DFT results

compound  symmetry  system  functional  result
orthorhombic MgO₄Zn₃  Amm2, No. 38  (010) surface, 7.9 Å thick film  DFT-PBE  mean distance to the nearest neighbour 1.908 Å; distance between the film's outermost nuclei 6.960 Å; shortest distance between two atoms 1.859 Å
Ga4SeS3  P3m1  -  PBE+D3(BJ)  lattice constant a 3.649 Å; lattice constant c 15.58 Å